[r2SCAN] BaPd4Ga4 (I4/m): field gradient Vzz (Ba) = 8.46 ×10²¹ V/m², field gradient's asymmetry (Ba) = 0.00, quadrupole coupling size (Ba) = 48.3 MHz, highest NQR line (Ba) = 24.1 MHz, field gradient Vzz (Pd) = 3.64 ×10²¹ V/m², field gradient's asymmetry (Pd) = 0.20
[r2SCAN+rVV10] Cs2PtICl3 (Amm2): field gradient Vzz (Cs) = -5.36 ×10²¹ V/m², field gradient's asymmetry (Cs) = 0.97, quadrupole coupling size (Cs) = 0.445 MHz, highest NQR line (Cs) = 0.086 MHz, field gradient Vzz (I) = 64.3 ×10²¹ V/m², field gradient's asymmetry (I) = 0.15
[r2SCAN] La6O8Se (R-3): field gradient Vzz (La) = 13.0 ×10²¹ V/m², field gradient's asymmetry (La) = 0.46, quadrupole coupling size (La) = 64.8 MHz, highest NQR line (La) = 13.6 MHz, field gradient Vzz (Se) = -3.85 ×10²¹ V/m², field gradient's asymmetry (Se) = 0.00
[r2SCAN] Zr2Nb2Pt (I4/mmm): field gradient Vzz (Zr) = 1.13 ×10²¹ V/m², field gradient's asymmetry (Zr) = 0.00, quadrupole coupling size (Zr) = 4.79 MHz, highest NQR line (Zr) = 1.44 MHz, field gradient Vzz (Nb) = 6.53 ×10²¹ V/m², field gradient's asymmetry (Nb) = 0.00
[r2SCAN] GdYCu2O2S2 (P4mm): field gradient Vzz (Gd) = 11.1 ×10²¹ V/m², field gradient's asymmetry (Gd) = 0.00, quadrupole coupling size (Gd) = 340 MHz, highest NQR line (Gd) = 170 MHz, field gradient Vzz (Y) = 7.17 ×10²¹ V/m², field gradient's asymmetry (Y) = 0.00
[r2SCAN] Eu2RhAl4Ge2 (I4/mmm): field gradient Vzz (Al) = 3.19 ×10²¹ V/m², field gradient's asymmetry (Al) = 0.65, quadrupole coupling size (Al) = 11.3 MHz, highest NQR line (Al) = 3.17 MHz, field gradient Vzz (Ge) = -0.77 ×10²¹ V/m², field gradient's asymmetry (Ge) = 0.00
[r2SCAN] Ca3InO (P6_3/mmc): field gradient Vzz (Ca) = 1.75 ×10²¹ V/m², field gradient's asymmetry (Ca) = 0.91, quadrupole coupling size (Ca) = 1.72 MHz, highest NQR line (Ca) = 0.336 MHz, field gradient Vzz (In) = 2.27 ×10²¹ V/m², field gradient's asymmetry (In) = 0.00
[r2SCAN+rVV10] C14H13BrO4 (P-1): field gradient Vzz (Br) = 72.9 ×10²¹ V/m², field gradient's asymmetry (Br) = 0.06, quadrupole coupling size (Br) = 544 MHz, highest NQR line (Br) = 272 MHz